Simulation summary

GaIn5N6 (P3m1) | revPBE+D3(BJ) | calculated gap between the highest occupied and lowest unoccupied levels: 0.000 eV
HfTi5N6 (C2/m, monoclinic), (100) facet, 9.0 Å slab | r²SCAN (remark: doubtful: it includes the strain energy of another functional's geometry) | surface formation energy: 2.9 J/m2
SnBeS2 (Cm, monoclinic), nanosheet, 4 layers thick | r²SCAN+D3(BJ) (remark: doubtful) | ionization potential (IP): 6.3 eV
lithium bisulfide (Ama2, orthorhombic), substitutional lead on the lithium site, substituted fraction x = 1/16 | HSE06@PBE | calculated maximum bandgap in the neighbourhood of the Fermi energy: 2.379 eV | calculated gap between the highest occupied and lowest unoccupied levels: 1.040 eV | total spin magnetic moment of the cell: 1 μB | largest on-site spin moment: 0.151 μB